Simulation summary

According to rev-vdW-DF2, the band of the umbrella of CH3 bonded to two Rh (mixed with the antisymmetric deformation of CH3 bonded to two Rh; one mode per cell) at the reacting site after the step AlMe3 → AlMe2* + Me* on clean Rh(111) (1.0 nm² surface cell) (remark: such values missed their lab check in r2SCAN+rVV10; the product may have lower forms) has a ν̃_harm of 1282 cm⁻¹.
According to HSE06 on r2SCAN+rVV10 geometries, a bilayer of GaSe-type GaInTe2 (Te-Ga-In-Te from the bottom) on GaSe-type GaInTe2 (Te-In-Ga-Te from the bottom) in AbbA BccB stacking (stacking sequence read from the bottom up, capital letters denote anions) (remark: not checked against measurements) has a theoretical electronic band gap of 1.53 eV.
At the rev-vdW-DF2//r2SCAN+rVV10 level, the etch step (*Ge)GeH3 → *GeH + GeH2(g) (GeH2 leaving; once the site has reacted with 2 H2) on Ge(111), with one H on each top Ge atom (1.25 nm² cell) (remark: r2SCAN+rVV10 missed its lab check on barriers; a lower path may exist; the products lie above the transition state; the saddle covers only part of the step) shows an activation energy barrier of 1.33 eV and a ΔE$_{overall}$ (maximum of later-state minus earlier-state energy, incl. desorption) of 1.82 eV.
At the RPBE//r2SCAN+rVV10 level, the reaction Hf(acnac)* + 3 Cl* → Hf vacancy + HfCl3(acnac)(g) (acnac = 4-iminopent-2-en-2-olate) at a top Hf atom (originally bonded to 4 O and 3 Cl) on chlorinated (-111)-oriented slab of monoclinic HfO$_2$ with 9.2 × 10¹⁴ chlorine atoms per cm² (1.31 nm² supercell) (remark: not checked against measurements; includes the strain of a crowded layer; may include a rearrangement of the surface) shows a desorption energy (E$_{des}$) of the etch product of -0.35 eV.
At the LAK on r2SCAN geometries level, rutile GeO$_2$ (P42/mnm) with Cl/(Cl+O) = 1.04% (7.5×10²⁰ cm⁻³) (regularly spaced neutral dopants, constrained to the pristine r2SCAN cell, no SO coupling) (remark: the same calculation in HSE06 missed its lab check) shows an optical effective mass along the c axis (undoped host, rigid bands, same electron concentration) of 0.360 m0 and an optical mass tensor component normal to c for undoped host bands rigidly filled to the same electron density of 0.449 m0.
At the r2SCAN+rVV10 level, initially bare Si(100), with buckled dimers (p(2×2)), after adsorbing 10.2 N per nm² (1.18 nm² cell) (remark: a rebuilt layer, which a real surface needn't reach) shows a number of cleaved back bonds in the supercell of 21.
According to r2SCAN, an O atom (bonded to 3 In; 3.24 Å from the defect) at an O vacancy holding two H (charge 0; as two H on metals; the missing O was bonded to 1 In and 2 Ga; nearest metals Ga at 2.0 Å, Ga at 2.1 Å, In at 2.4 Å, In at 2.9 Å and Ga at 3.6 Å) in amorphous In-Ga oxide (In:Ga = 2:1) (remark: such values missed their lab check; a learned potential made the glass) has a ¹⁷O quadrupolar coupling constant C_Q of 3.98 MHz and an EFG asymmetry parameter η of 0.42.
At the r2SCAN level, an O atom (neighbours Ga at 1.95 Å (which has 5 O), Ga at 2.10 Å (5 O), In at 2.14 Å (5 O), In at 2.17 Å (6 O); 2.45 Å from the defect) at an O vacancy (charge 0; the missing O was bonded to 1 In, 2 Ga and 1 Zn; nearest metals Ga at 1.5 Å, Zn at 1.7 Å, Ga at 2.3 Å, In at 2.3 Å and Ga at 3.5 Å) in amorphous multicomponent oxide with In, Ga and Zn cations in a mole ratio of 1:4:1 (remark: not checked against measurements; a learned potential made the glass; with the core hole its sign may differ) shows an initial-state chemical shift of the O 1s binding energy from its mean in the defect-free film of 0.54 eV and an initial-state O 1s core-level shift (CLS) from the same atom's binding energy in the pristine structure of 0.39 eV.
According to LC-ωPBE-D3(BJ)/SMD//B3LYP-D4, Sn–O bond cleavage in Sn(OH)-OSnOH (a cluster model of SnO) by F⁻ in aqueous solution (with 3 extra explicit water molecules and 1 M etchant, route where the new group first attaches to the metal) (remark: this method missed its lab check; the change with temperature is unreliable; the metal has fewer neighbors than in many solids, so may react far more easily than its film; the metal may hold too few waters; ωB97M-V's barriers on metals are below measured ones; forms with a further bridge, which can be much lower, were left out) has a log10(k$_{Eyring}$/s⁻¹) per bond at 80 °C with 1 mol/L etchant of 8.3.
According to DD-r2SCAN, a cadmium substitutional on gallium complexed with a germanium substitutional on gallium in wurtzite gallium nitride (ground-state structure at each charge state q) (remark: not checked against measurements) has a relaxation volume of the defect with charge +1, electron chemical potential at the VBM of 7.7 Å3, a relaxation volume of the defect with charge +1, electron chemical potential at the CBM of 13.7 Å3, a slope of defect formation energy vs. (001) biaxial tensile strain, charge state +1, Fermi level at VBM of -166 meV/%, a strain derivative of the defect formation energy for uniaxial stress along [100] (tensile strain positive), charge state +1, E$_F$ at the VBM, minimum over defect orientations of -91 meV/% and an upper limit over orientations of the formation energy vs. tensile strain slope, uniaxial stress along [100], charge +1, Fermi energy at the valence band edge of -33 meV/%.
According to rev-vdW-DF2, Si$_3$H$_8$ adsorbed on a silicon-terminated TaSi$_2$(10-12) slab precovered with 7.9 bromine atoms per nm² (supercell area of 1.53 nm²) (remark: this method missed its lab check on clean surfaces; the surface itself rearranges; an adsorbed state may be short-lived; it may split as it lands; the layer has a lower arrangement that the search missed; may include a further rebuilding of the surface) has an adsorption energy E$_{ads}$ (negative = bound) of -0.41 eV.
According to PBEsol, Y,V-codoped polar orthorhombic Hf$_{0.5}$Zr$_{0.5}$O$_2$ (Pca2₁) with 9.38% Y and 9.38% V on the cation sites (fully relaxed, single Hf$_{13}$Zr$_{13}$Y$_3$V$_3$O$_{64}$ SQS) (remark: not checked against measurements; the polar phase is strongly distorted) has an a-axis lattice constant of 5.313 Å, a b lattice parameter of 5.034 Å and a c of 5.080 Å.
According to HSE06, Cl interstitial in amorphous In-Ga-Zn-O (In:Ga:Zn = 5:1:6) (E$_F$ = E$_{CBM}$, μ = ½E(Cl$_2$)) (remark: a learned potential made the glass; not checked against measurements) has a formation energy spread (1σ) over sites at charge -1 of 0.29 eV.
At the rev-vdW-DF2//r2SCAN+rVV10 level, SiHCl$_3$ on the clean rutile SnO$_2$(110) surface (coverage 0.78 per nm², reacted: split into SiCl3 (on O) and H (on O), 1 Si-H bond opened) (remark: not checked against measurements; electrons probably enter the slab's conduction band, so it's sensitive to the cell and method; depends on the slab's thickness; other products may be lower) shows a ΔE$_{ads}$, reactive, from the gas phase (exothermic < 0) of -3.59 eV.
At the r2SCAN on HSE06 geometries level, a magnesium substitutional on silicon complexed with a silicon-on-nitrogen antisite defect in β-silicon nitride (charge -2, spin 1/2, on the N site with 3 Si at a mean 1.74 Å, about Cs symmetry, nucleus: Si with 2 Si at 2.21 Å and 1 Mg at 2.46 Å, part of the defect and with the most spin) shows a Voronoi spin population of the atom of 0.462 electrons.
At the HSE06 on r2SCAN geometries level, an O atom (bonded to 2 Ga and 2 Zn; 2.59 Å from the defect) at an O vacancy holding one H (charge -1; as H on metal; the missing O was bonded to 1 Ga and 3 Zn; nearest metals Ga at 1.6 Å, Zn at 1.8 Å, Zn at 2.1 Å, Zn at 2.7 Å and Ga at 3.2 Å) in amorphous oxide of Ga and Zn in the atomic ratio 1:5 (remark: such values missed their lab check; a learned potential made the glass; metals trap two of the electrons, and in HSE06 such forms are almost never as stable as charge +1; the sign means little, as η is near 1) shows a ¹⁷O quadrupolar coupling constant C_Q of 2.51 MHz.